formula & symmetry & theory & remark & result \\
\hline
MnMgSrO3 & Imm2, orthorhombic & r²SCAN+U & - & largest local moment 4.01 μ_B; spontaneous magnetization 0.00 T; E(lowest non-FM order) − E(FM) -85 meV per magnetic atom \\
BeNiSi & P4/nmm, tetragonal & r²SCAN & the magnetic order is undecided & largest local moment 0.10 μ_B; spontaneous magnetization 0.04 T; absolute spin polarisation at the Fermi level 4 %; E(lowest non-FM order) − E(FM) 1.1 meV per magnetic atom \\
CuBeO2 & P42/mmc & r²SCAN+U & - & largest local moment 0.65 μ_B; spontaneous magnetization 0.00 T; E(lowest non-FM order) − E(FM) -11 meV per magnetic atom \\
V3CuO8 & P-1, triclinic & r²SCAN & - & largest local moment 0.69 μ_B; spontaneous magnetization 0.00 T; E(lowest non-FM order) − E(FM) -34 meV per magnetic atom \\
PdNi4Co4 & I4/mmm, tetragonal & r²SCAN & - & largest local moment 2.02 μ_B; spontaneous magnetization 1.24 T; absolute spin polarisation at the Fermi level 68 %; E(lowest non-FM order) − E(FM) 59 meV per magnetic atom \\
V2Co2O7 & P2_1/c, monoclinic & r²SCAN+U & - & largest local moment 2.59 μ_B; spontaneous magnetization 0.00 T; E(lowest non-FM order) − E(FM) -3 meV per magnetic atom \\
GeMoO4 & Cmmm, orthorhombic & r²SCAN & - & largest local moment 0.51 μ_B; spontaneous magnetization 0.00 T; E(lowest non-FM order) − E(FM) -217 meV per magnetic atom \\
Ti4FeZn3O12 & R3, rhombohedral & r²SCAN & the magnetic order is undecided & largest local moment 3.43 μ_B; spontaneous magnetization 0.23 T; E(lowest non-FM order) − E(FM) 0.0 meV per magnetic atom \\